Within r2SCAN, LaRh2O5 [Pnma] is found to have an average volume per atom of 11.8 Å³/atom.
Within r2SCAN, CrRu4Ga3 [I4/mmm] is found to have an average volume per atom of 13.4 Å³/atom.
Within r²SCAN+rVV10, Tl2NpBr6 [P-31m] is found to have an average volume per atom of 38.7 Å³/atom.
Within r2SCAN, TiMo2GaC2 [P63/mmc] is found to have an average volume per atom of 12.0 Å³/atom.